Calculated properties

α-cristobalite SiO2(101) surface with 4.9 single silanol groups per nm², band of the O-H stretch of OH bonded to Si (the lower in wavenumber of 2 such; one mode per cell) at the reacting site after the step O-SiMe3* + Si2Cl6 → O-Si(SiCl3)Cl2* + SiMe3Cl (earlier: SiMe3(NMe2) binds at O-H and loses NMe2 as HNMe2; SiCl3 = trichlorosilyl), cell covering 1.6 square nanometres | PBEsol (remark: such values missed their lab check in r2SCAN+rVV10; the product may have lower forms) | harmonic frequency 3689 cm^-1